Formula & Space group & Functional & Result \\
\hline
Co8RuIr & P3m1 & SevenNet-0 (machine-learned potential) & G$_{VRH}$ 56.26 GPa; Hill-averaged Young's modulus 155.9 GPa; c$_{11}$ 347.9 GPa; c$_{12}$ 239.8 GPa; c$_{13}$ 138.4 GPa; c$_{33}$ 338.1 GPa \\
Cr7Ge & I4/mmm & PET-OMat-S (machine-learned potential) & G$_{VRH}$ 100.4 GPa; Hill-averaged Young's modulus 242.4 GPa; c$_{11}$ 270.2 GPa; c$_{12}$ 74.17 GPa; c$_{13}$ 72.04 GPa; c$_{33}$ 263.2 GPa \\
Ag1 Ni4 Pt3 & P2/m, no. 10 & PET-OMat-S (machine-learned potential) & G$_{VRH}$ 73.67 GPa; Hill-averaged Young's modulus 196.2 GPa; polycrystalline Poisson's ratio ν (Hill average) 0.332; v$_L$ (polycrystal) 4.543 km/s; aggregate shear-wave velocity V$_S$ 2.281 km/s; θ$_D$^el 319.1 K \\
FrKNaAs & P-3m1 & r2SCAN meta-GGA & G$_{VRH}$ 6.47 GPa; Hill-averaged Young's modulus 15.46 GPa; c$_{11}$ 29.58 GPa; c$_{12}$ 8.11 GPa; c$_{13}$ 4.70 GPa \\
Cl3 Cs1 Ga1 & Pm$\bar{3}$m, no. 221 & MACE-MPA-0 (machine-learned potential) & G$_{VRH}$ 12.67 GPa; Hill-averaged Young's modulus 33.57 GPa; c$_{11}$ 46.57 GPa; c$_{12}$ 24.50 GPa; c$_{44}$ 13.90 GPa; polycrystalline Poisson's ratio ν (Hill average) 0.324 \\
ErNiGa5 & P4/mmm & SevenNet-0 (machine-learned potential) & G$_{VRH}$ 24.16 GPa; Hill-averaged Young's modulus 65.58 GPa; c$_{11}$ 111.4 GPa; c$_{12}$ 55.44 GPa; c$_{13}$ 59.99 GPa; c$_{33}$ 114.8 GPa \\
gamma′-TiNi$_3$ & - & MEAM (force field) & G$_{VRH}$ 89.80 GPa; Hill-averaged Young's modulus 225.9 GPa; energy difference ΔE with respect to the P63/mmc phase 0.05 meV per atom; polycrystalline Poisson's ratio ν (Hill average) 0.258; v$_L$ (polycrystal) 5.956 km/s; aggregate shear-wave velocity V$_S$ 3.403 km/s \\
Au2CuIn4 & R-3m & PET-OMat-S (machine-learned potential) & G$_{VRH}$ 13.95 GPa; Hill-averaged Young's modulus 39.03 GPa; c$_{11}$ 74.73 GPa; c$_{12}$ 62.26 GPa; c$_{13}$ 47.41 GPa; c$_{33}$ 119.4 GPa \\
Na2CdBr4 & Cmmm & DFT (PBEsol) & G$_{VRH}$ 9.05 GPa; Hill-averaged Young's modulus 22.69 GPa; median energy of optical transitions 7.777 eV; polycrystalline Poisson's ratio ν (Hill average) 0.254; v$_L$ (polycrystal) 2.646 km/s \\
C1 Cr1 Fe2 Sn1 & P4/mmm, no. 123 & PET-OMat-S (machine-learned potential) & G$_{VRH}$ 88.91 GPa; Hill-averaged Young's modulus 217.4 GPa; c$_{11}$ 260.7 GPa; c$_{12}$ 20.45 GPa; c$_{13}$ 73.58 GPa; c$_{33}$ 347.0 GPa \\
Mg1 S4 Se1 Zn4 & Imm2, no. 44 & DFT (PBEsol) & G$_{VRH}$ 28.51 GPa; Hill-averaged Young's modulus 75.49 GPa; polycrystalline Poisson's ratio ν (Hill average) 0.324; v$_L$ (polycrystal) 5.233 km/s; aggregate shear-wave velocity V$_S$ 2.671 km/s \\
Ag3 Sn5 & Pmmm, no. 47 & DFT (PBEsol) & G$_{VRH}$ 12.66 GPa; Hill-averaged Young's modulus 35.79 GPa; polycrystalline Poisson's ratio ν (Hill average) 0.413; v$_L$ (polycrystal) 3.181 km/s; aggregate shear-wave velocity V$_S$ 1.222 km/s; θ$_D$^el 146.3 K \\